DFT results

Formula; Symmetry; Method; E_form [eV per atom]
Ba8Al16O31; P312; r2SCAN; -3.27
EuTa2O6; Pnma; r2SCAN; -3.28
BeZr2B3; P6/mmm, No. 191; r2SCAN; -0.87
MoZrPbO6; R3m, No. 160; r2SCAN; -2.40
Lu3O4Br; Cmcm, No. 63; r2SCAN; -3.59
Nb4C3Cl2; P-3m1, No. 164; vdW-DF3-opt2; -0.91
CaBaSbI; R3m, No. 160; rev-vdW-DF2; -1.37
MgCrIrS4; Imma; r2SCAN; -1.01